Simulation summary

Within r2SCAN meta-GGA, cristobalite-type BAsO₄ is found to have a static εr of 5.4.
Within r2SCAN meta-GGA, Zr₂N₂Se (P6₃/mmc, No. 194) is found to have a static εr of 22.9.